SiF4 adsorbed on Si-terminated NbSi2(10-12); rev-vdW-DF2 (remark: this method missed its lab check on binding energies); Gibbs free energy change on adsorption (harmonic) at 200 °C and 10 Pa 0.85 eV; Gibbs free energy change on adsorption (harmonic) at 300 °C and 10 Pa 1.06 eV; Gibbs free energy change on adsorption (harmonic) at 400 °C and 10 Pa 1.26 eV
MoCl4 on the Si-terminated (110) surface of Mo3Si; r²SCAN+rVV10//rev-vdW-DF2 (remark: the same calculation in rev-vdW-DF2 missed its lab check on binding energies); Gibbs free energy change on adsorption (harmonic) at 200 °C and 10 Pa -1.50 eV; Gibbs free energy change on adsorption (harmonic) at 300 °C and 10 Pa -1.20 eV; Gibbs free energy change on adsorption (harmonic) at 400 °C and 10 Pa -0.91 eV
N/Ti-terminated TiN(100) with adsorbed TiF4; rev-vdW-DF2 (remark: this method missed its lab check on binding energies); Gibbs free energy change on adsorption (harmonic) at 200 °C and 10 Pa -1.65 eV; Gibbs free energy change on adsorption (harmonic) at 300 °C and 10 Pa -1.38 eV; Gibbs free energy change on adsorption (harmonic) at 400 °C and 10 Pa -1.10 eV
SiH2Cl2 adsorbed on Ni/Si-terminated NiSi(010) (axes b < a < c); r²SCAN+rVV10//rev-vdW-DF2 (remark: the same calculation in rev-vdW-DF2 missed its lab check on binding energies); Gibbs free energy change on adsorption (harmonic) at 200 °C and 10 Pa 0.11 eV; Gibbs free energy change on adsorption (harmonic) at 300 °C and 10 Pa 0.37 eV; Gibbs free energy change on adsorption (harmonic) at 400 °C and 10 Pa 0.62 eV
Al(CH3)2Cl on the (111) surface of molybdenum; r²SCAN+rVV10//rev-vdW-DF2 (remark: the same calculation in rev-vdW-DF2 missed its lab check on binding energies); Gibbs free energy change on adsorption (harmonic) at 200 °C and 10 Pa -2.36 eV; Gibbs free energy change on adsorption (harmonic) at 300 °C and 10 Pa -2.06 eV; Gibbs free energy change on adsorption (harmonic) at 400 °C and 10 Pa -1.77 eV
HMe-amd adsorbed on Ir(111), HMe-amd: N,N'-dimethylacetamidine; r²SCAN+rVV10//rev-vdW-DF2 (remark: the same calculation in rev-vdW-DF2 missed its lab check on binding energies); Gibbs free energy change on adsorption (harmonic) at 200 °C and 10 Pa -1.01 eV; Gibbs free energy change on adsorption (harmonic) at 300 °C and 10 Pa -0.68 eV; Gibbs free energy change on adsorption (harmonic) at 400 °C and 10 Pa -0.35 eV
C2H4 adsorbed on Al/Ni-terminated NiAl(110); optB88-vdW//rev-vdW-DF2 (remark: the same calculation in rev-vdW-DF2 missed its lab check on binding energies); Gibbs free energy change on adsorption (harmonic) at 200 °C and 10 Pa 0.73 eV; Gibbs free energy change on adsorption (harmonic) at 300 °C and 10 Pa 0.96 eV; Gibbs free energy change on adsorption (harmonic) at 400 °C and 10 Pa 1.19 eV
TiCl4 on Si-terminated C54-TiSi2(111); optB88-vdW//rev-vdW-DF2 (remark: the same calculation in rev-vdW-DF2 missed its lab check on binding energies); Gibbs free energy change on adsorption (harmonic) at 200 °C and 10 Pa 0.46 eV; Gibbs free energy change on adsorption (harmonic) at 300 °C and 10 Pa 0.70 eV; Gibbs free energy change on adsorption (harmonic) at 400 °C and 10 Pa 0.95 eV
Hacac adsorbed on Si-terminated PtSi(011) (axes b < a < c), Hacac: acetylacetone (enol); optB88-vdW//rev-vdW-DF2 (remark: the same calculation in rev-vdW-DF2 missed its lab check on binding energies); Gibbs free energy change on adsorption (harmonic) at 200 °C and 10 Pa -0.60 eV; Gibbs free energy change on adsorption (harmonic) at 300 °C and 10 Pa -0.31 eV; Gibbs free energy change on adsorption (harmonic) at 400 °C and 10 Pa -0.02 eV
SiH3CH2CHCH2 adsorbed at the Ni-terminated (100) face of δ-Ni2Si, with axes b < a < c; optB88-vdW//rev-vdW-DF2 (remark: the same calculation in rev-vdW-DF2 missed its lab check on binding energies); Gibbs free energy change on adsorption (harmonic) at 200 °C and 10 Pa -1.16 eV; Gibbs free energy change on adsorption (harmonic) at 300 °C and 10 Pa -0.85 eV; Gibbs free energy change on adsorption (harmonic) at 400 °C and 10 Pa -0.55 eV
surface-bound SiH3Cl on silicon-terminated tetragonal MoSi2(112); r²SCAN+rVV10//rev-vdW-DF2 (remark: the same calculation in rev-vdW-DF2 missed its lab check on binding energies); Gibbs free energy change on adsorption (harmonic) at 200 °C and 10 Pa 0.73 eV; Gibbs free energy change on adsorption (harmonic) at 300 °C and 10 Pa 0.94 eV; Gibbs free energy change on adsorption (harmonic) at 400 °C and 10 Pa 1.15 eV
N2H4 adsorbed on Ru(10-11); rev-vdW-DF2 (remark: this method missed its lab check on binding energies); Gibbs free energy change on adsorption (harmonic) at 200 °C and 10 Pa -0.54 eV; Gibbs free energy change on adsorption (harmonic) at 300 °C and 10 Pa -0.28 eV; Gibbs free energy change on adsorption (harmonic) at 400 °C and 10 Pa -0.02 eV
Al/Ir-terminated IrAl(110) with adsorbed IrF5; optB88-vdW//rev-vdW-DF2 (remark: the same calculation in rev-vdW-DF2 missed its lab check on binding energies; some starts fell apart, so it may be short-lived); Gibbs free energy change on adsorption (harmonic) at 200 °C and 10 Pa -4.79 eV; Gibbs free energy change on adsorption (harmonic) at 300 °C and 10 Pa -4.49 eV; Gibbs free energy change on adsorption (harmonic) at 400 °C and 10 Pa -4.18 eV
Al/Rh-terminated RhAl(110) with adsorbed RhF4; optB88-vdW//rev-vdW-DF2 (remark: the same calculation in rev-vdW-DF2 missed its lab check on binding energies); Gibbs free energy change on adsorption (harmonic) at 200 °C and 10 Pa -5.42 eV; Gibbs free energy change on adsorption (harmonic) at 300 °C and 10 Pa -5.13 eV; Gibbs free energy change on adsorption (harmonic) at 400 °C and 10 Pa -4.84 eV
RhCl3 on the (111) surface of rhodium; optB88-vdW//rev-vdW-DF2 (remark: the same calculation in rev-vdW-DF2 missed its lab check on binding energies; some starts fell apart, so it may be short-lived); Gibbs free energy change on adsorption (harmonic) at 200 °C and 10 Pa -3.50 eV; Gibbs free energy change on adsorption (harmonic) at 300 °C and 10 Pa -3.23 eV; Gibbs free energy change on adsorption (harmonic) at 400 °C and 10 Pa -2.96 eV
SiCl3CH2CHCH2 adsorbed on Co/Si-terminated CoSi(100); optB88-vdW//rev-vdW-DF2 (remark: the same calculation in rev-vdW-DF2 missed its lab check on binding energies; an adsorbed state has a lower form, perhaps behind a barrier); Gibbs free energy change on adsorption (harmonic) at 200 °C and 10 Pa -0.13 eV; Gibbs free energy change on adsorption (harmonic) at 300 °C and 10 Pa 0.17 eV; Gibbs free energy change on adsorption (harmonic) at 400 °C and 10 Pa 0.47 eV
Al(CH3CH(CH2)CH3)2(Me-amd) adsorbate on the (Al,Co)-terminated CoAl(110) slab, Me-amd: N,N'-dimethylacetamidinate; optB88-vdW//rev-vdW-DF2 (remark: the same calculation in rev-vdW-DF2 missed its lab check on binding energies; the program warned about an electronic state); Gibbs free energy change on adsorption (harmonic) at 200 °C and 10 Pa -0.47 eV; Gibbs free energy change on adsorption (harmonic) at 300 °C and 10 Pa -0.10 eV; Gibbs free energy change on adsorption (harmonic) at 400 °C and 10 Pa 0.26 eV
CH3 adsorbed on Al-terminated RuAl(100); rev-vdW-DF2 (remark: this method missed its lab check on binding energies); Gibbs free energy change on adsorption (harmonic) at 200 °C and 10 Pa -1.19 eV; Gibbs free energy change on adsorption (harmonic) at 300 °C and 10 Pa -0.97 eV; Gibbs free energy change on adsorption (harmonic) at 400 °C and 10 Pa -0.75 eV
surface-bound WOI on silicon-terminated tetragonal WSi2(112); optB88-vdW//rev-vdW-DF2 (remark: the same calculation in rev-vdW-DF2 missed its lab check on binding energies); Gibbs free energy change on adsorption (harmonic) at 200 °C and 10 Pa -4.62 eV; Gibbs free energy change on adsorption (harmonic) at 300 °C and 10 Pa -4.32 eV; Gibbs free energy change on adsorption (harmonic) at 400 °C and 10 Pa -4.02 eV
RuCl2(CO)3 adsorbed on Ru/Si-terminated CsCl-type RuSi(110); r²SCAN+rVV10//rev-vdW-DF2 (remark: the same calculation in rev-vdW-DF2 missed its lab check on binding energies); Gibbs free energy change on adsorption (harmonic) at 200 °C and 10 Pa -1.94 eV; Gibbs free energy change on adsorption (harmonic) at 300 °C and 10 Pa -1.65 eV; Gibbs free energy change on adsorption (harmonic) at 400 °C and 10 Pa -1.36 eV
Al(CH3CH(CH3)O)(C2H5)2/γ-TiAl(110) (Al termination); rev-vdW-DF2 (remark: this method missed its lab check on binding energies; some starts fell apart, so it may be short-lived); Gibbs free energy change on adsorption (harmonic) at 200 °C and 10 Pa -0.47 eV; Gibbs free energy change on adsorption (harmonic) at 300 °C and 10 Pa -0.15 eV; Gibbs free energy change on adsorption (harmonic) at 400 °C and 10 Pa 0.17 eV
CH3C(CH2)NH2 adsorbed on Si-terminated CoSi2(111); rev-vdW-DF2 (remark: this method missed its lab check on binding energies); Gibbs free energy change on adsorption (harmonic) at 200 °C and 10 Pa 0.14 eV; Gibbs free energy change on adsorption (harmonic) at 300 °C and 10 Pa 0.40 eV; Gibbs free energy change on adsorption (harmonic) at 400 °C and 10 Pa 0.65 eV
C6H6 on the (111) surface of nickel; r²SCAN+rVV10//rev-vdW-DF2 (remark: the same calculation in rev-vdW-DF2 missed its lab check on binding energies); Gibbs free energy change on adsorption (harmonic) at 200 °C and 10 Pa -0.66 eV; Gibbs free energy change on adsorption (harmonic) at 300 °C and 10 Pa -0.40 eV; Gibbs free energy change on adsorption (harmonic) at 400 °C and 10 Pa -0.15 eV
C2H2 adsorbed on Al-terminated Al3Ta(110); optB88-vdW//rev-vdW-DF2 (remark: the same calculation in rev-vdW-DF2 missed its lab check on binding energies); Gibbs free energy change on adsorption (harmonic) at 200 °C and 10 Pa -0.50 eV; Gibbs free energy change on adsorption (harmonic) at 300 °C and 10 Pa -0.24 eV; Gibbs free energy change on adsorption (harmonic) at 400 °C and 10 Pa 0.02 eV
AlHF2 on the (110) surface of tungsten; r²SCAN+rVV10//rev-vdW-DF2 (remark: the same calculation in rev-vdW-DF2 missed its lab check on binding energies); Gibbs free energy change on adsorption (harmonic) at 200 °C and 10 Pa -1.65 eV; Gibbs free energy change on adsorption (harmonic) at 300 °C and 10 Pa -1.40 eV; Gibbs free energy change on adsorption (harmonic) at 400 °C and 10 Pa -1.15 eV
HCHO adsorbed on Si-terminated MnP-type RhSi(011) (axes b < a < c); RPBE//rev-vdW-DF2 (remark: the same calculation in rev-vdW-DF2 missed its lab check on binding energies); Gibbs free energy change on adsorption (harmonic) at 200 °C and 10 Pa 0.36 eV; Gibbs free energy change on adsorption (harmonic) at 300 °C and 10 Pa 0.62 eV; Gibbs free energy change on adsorption (harmonic) at 400 °C and 10 Pa 0.87 eV
NH3/IrSi(011), Si-terminated, axes b < a < c; rev-vdW-DF2 (remark: this method missed its lab check on binding energies); Gibbs free energy change on adsorption (harmonic) at 200 °C and 10 Pa -0.11 eV; Gibbs free energy change on adsorption (harmonic) at 300 °C and 10 Pa 0.11 eV; Gibbs free energy change on adsorption (harmonic) at 400 °C and 10 Pa 0.33 eV
TaBr3 on the Si-terminated (10-12) surface of TaSi2; rev-vdW-DF2 (remark: this method missed its lab check on binding energies; the surface itself rearranges); Gibbs free energy change on adsorption (harmonic) at 200 °C and 10 Pa -3.12 eV; Gibbs free energy change on adsorption (harmonic) at 300 °C and 10 Pa -2.82 eV; Gibbs free energy change on adsorption (harmonic) at 400 °C and 10 Pa -2.52 eV
O2 on the (111) surface of platinum; r²SCAN+rVV10//rev-vdW-DF2 (remark: the same calculation in rev-vdW-DF2 missed its lab check on binding energies); Gibbs free energy change on adsorption (harmonic) at 200 °C and 10 Pa 0.30 eV; Gibbs free energy change on adsorption (harmonic) at 300 °C and 10 Pa 0.55 eV; Gibbs free energy change on adsorption (harmonic) at 400 °C and 10 Pa 0.80 eV
CH2CHCCH(ads) on β-Mo2N(001) (Mo/N-term.); rev-vdW-DF2 (remark: this method missed its lab check on binding energies; the program warned about an electronic state); Gibbs free energy change on adsorption (harmonic) at 200 °C and 10 Pa -2.22 eV; Gibbs free energy change on adsorption (harmonic) at 300 °C and 10 Pa -1.92 eV; Gibbs free energy change on adsorption (harmonic) at 400 °C and 10 Pa -1.62 eV
SiH2Br2 adsorbed on Si-terminated HfSi(210) (axes b < c < a); RPBE//rev-vdW-DF2 (remark: the same calculation in rev-vdW-DF2 missed its lab check on binding energies; some starts fell apart, so it may be short-lived); Gibbs free energy change on adsorption (harmonic) at 200 °C and 10 Pa 0.40 eV; Gibbs free energy change on adsorption (harmonic) at 300 °C and 10 Pa 0.66 eV; Gibbs free energy change on adsorption (harmonic) at 400 °C and 10 Pa 0.91 eV
SiH3N(C(CH3)(NCH3))(CH3) adsorbed on Si-terminated NiSi2(111); rev-vdW-DF2 (remark: this method missed its lab check on binding energies); Gibbs free energy change on adsorption (harmonic) at 200 °C and 10 Pa 0.40 eV; Gibbs free energy change on adsorption (harmonic) at 300 °C and 10 Pa 0.70 eV; Gibbs free energy change on adsorption (harmonic) at 400 °C and 10 Pa 1.00 eV